Crystal  Case  Functional  r(In–N_leaving) [Å]  Imaginary frequency (absolute value) [cm⁻¹]
transition state for acid hydrolysis of the In-N bond of In(OH)F(H2O)-NHIn(OH)2(H2O) (an InN cluster model) by H3O⁺ in water  3 further explicit waters, etchant at 1 mol/L, hydrolysis; at this point: In-N breaks and H transfer  B3LYP-D4/C-PCM  3.015  149